Simulation summary

- tetragonal germanium oxide, neutral vacant germanium site, 24-atom cell, Ge-rich: DFT-PBEsol formation energy 11.6 eV
- HInO2 [Pmn21], neutral F interstitial, 32-atom cell, from the pure elements: vdW-DF2 (remark: doubtful: it includes the strain energy of another functional's geometry) formation energy 1.2 eV
- BiBa2SbO4Cl2 [Amm2, no. 38], neutral vacant chlorine site (21-fold site), 30-atom cell, from the pure elements: r²SCAN+D4 formation energy 4.8 eV
- wurtzite AlN [P63mc], neutral Al vacancy, 36-atom cell, Al-rich: DFT-PBE (remark: doubtful: it includes the strain energy of another functional's geometry) formation energy 9.1 eV
- MgCuP [Pnma], neutral Mg vacancy, 24-atom cell, from the pure elements: optB88-vdW (remark: doubtful: it includes the strain energy of another functional's geometry) formation energy 1.7 eV
- manganese monosulfide (MnS) [I-4m2, no. 119], neutral sulfur interstitial, 32-atom cell, Mn-rich: DFT-PBE formation energy 2.8 eV
- Ga2TeSe [P3m1], neutral Se vacancy (site 2 of 2), 32-atom cell, from the pure elements: PET-OMat-S (machine-learned potential) (remark: doubtful: it includes the strain energy of another functional's geometry) formation energy 2.7 eV
- face-centered cubic palladium, neutral nitrogen interstitial, 27-atom cell, from the pure elements: MACE-MPA-0 (machine-learned potential) formation energy 1.4 eV